Compound, Symmetry, Method, Result
CrSnRuO6, P42nm, r²SCAN+U, average Cr Bader charge 1.96 e; average Sn Bader charge 2.61 e; average Ru Bader charge 2.17 e; average O Bader charge -1.12 e
NbV8W3, P3m1, r2SCAN, C_abs/V of a small sphere in water (400–700 nm) 8.6 μm²/μm³; C_abs/V of a small sphere in water (700–1350 nm) 2.9 μm²/μm³
Ba8IrPtAu2, P2/m, r2SCAN, first-neighbor distance r(Ba–Ir) 3.04 angstrom; first-neighbor distance r(Ba–Pt) 3.12 angstrom; first-neighbor distance r(Ba–Au) 3.26 angstrom
Ni(NH3)6(I3)2, C2/c, r²SCAN+U+rVV10, energy above the hull (EAH) 51 meV atom⁻¹; ρ 3.22 g/cm3; heat of formation with spin-orbit effects included -0.404 eV/atom
Na5Cr3F14, P21/c, r²SCAN+U, first-neighbor distance r(Cr–F) 1.89 angstrom; first-neighbor distance r(Na–F) 2.22 angstrom
Ba2MgZn3Sn4, P-4m2, r2SCAN, Ba 5p electron count per atom (filled states) 6.0; Ba 5p-band center vs. E_F (occupied states) -13.95 eV; Zn 3d electron count per atom (filled states) 10; Zn 3d-band center vs. E_F (occupied states) -7.63 eV; Sn 5s electron count per atom (filled states) 1.7; Sn 5s-band center vs. E_F (occupied states) -7.34 eV
FeCuAl2, P4/mmm, r2SCAN, wavelength of the dip in reflectivity 490 nm; reflectivity at the dip wavelength 39 %
InIr2Te3, P-3m1, r²SCAN+rVV10, reflectance (λ = 450 nm) 48 %; reflectance (λ = 550 nm) 48 %; reflectance (λ = 633 nm) 48 %; reflectance (λ = 650 nm) 48 %
K2LiTe2, C2/m, r²SCAN+rVV10, first-neighbor distance r(Li–Te) 2.72 angstrom; NN Te–Te separation 2.85 angstrom; first-neighbor distance r(K–Te) 3.36 angstrom; first-neighbor distance r(K–Li) 3.53 angstrom
Hf4AgAuN2, Amm2, r2SCAN, Fermi-level DOS projected onto Hf 5d orbitals (per eV per Hf atom) 0.39; Fermi-level DOS projected onto Ag 4d orbitals (per eV per Ag atom) 0.035; Fermi-level DOS projected onto Au 5d orbitals (per eV per Au atom) 0.053; Fermi-level DOS projected onto N 2p orbitals (per eV per N atom) 0.047
La3MgCo8, P3m1, r2SCAN, V/N 16 Å^3/atom
RbSn2(PO4)3, R-3, r2SCAN, formation enthalpy -2.3 eV/atom
BiMnO(PO4), P21/c, r²SCAN+U, maximum sphere-projected spin moment 4.21 Bohr magnetons; total energy of the lowest non-AM ordering minus that of the lowest AM ordering -1.5 meV per magnetic atom
KSr2IrH8, P-3m1, r2SCAN, absolute value of the nuclear quadrupole coupling constant of strontium 8.47 MHz; highest-frequency Sr NQR line 1.41 MHz
VW2Mo, F-43m, r2SCAN, imaginary part of the interband dielectric function at 0.5 eV 32; imaginary part of the interband dielectric function at 0.75 eV 31; imaginary part of the interband dielectric function at 1 eV 37; imaginary part of the interband dielectric function at 1.25 eV 35; imaginary part of the interband dielectric function at 1.5 eV 32; imaginary part of the interband dielectric function at 2 eV 25
MgZnSeS, R3m, r2SCAN, Bader volume averaged over Mg sites 6.5 Å^3; Bader volume averaged over Zn sites 14.4 Å^3; Bader volume averaged over Se sites 34.5 Å^3; Bader volume averaged over S sites 35.8 Å^3
C18H16N2O6, P-1, HSE06, calculated bandgap 3.3 eV
C8H9NO6, Pc, r²SCAN+rVV10, Bader volume averaged over C sites 8.5 Å^3; Bader volume averaged over H sites 4.0 Å^3; Bader volume averaged over O sites 17.1 Å^3; Bader volume averaged over N sites 13.2 Å^3
IrCuSn2, P-3m1, r2SCAN, ρλ along the worst axis 19.4 ×10⁻¹⁶ Ω m²
Cu2ScO4, C2/c, r²SCAN shifted to the HSE06 gap, refractive index in the long-wavelength limit 2.71; ion-clamped dielectric constant 7.32; RI at 589 nm 3.84; zero-frequency electronic birefringence Δn(0) 0.530; Δn(589 nm) 1.051; absorption threshold for vertical transitions at α = 1 μm⁻¹ 1.99 eV
LaPtCuSn2, P4/nmm, r2SCAN, DOS(E_F) (with SOC) 0.39 per eV per atom
Fe6NiRh, Cmmm, r2SCAN, site-projected magnetic moment of Ni 1.10 Bohr magnetons; site-projected magnetic moment of Rh 0.99 Bohr magnetons
Ti5SiSb2, I4/mcm, r2SCAN, unscreened Drude plasma frequency ħω_p 2.50 eV; unscreened plasma energy (minimum over polarisation directions) 1.94 eV; lowest plasmon energy 18.27 eV; solar absorptance of an opaque sample 47 %; T_vis of a 10 nm film 31 %; width of the hyperbolic frequency range 0.00 eV
Ta2MoSi2, P4/mbm, r2SCAN, V/N 15 Å^3/atom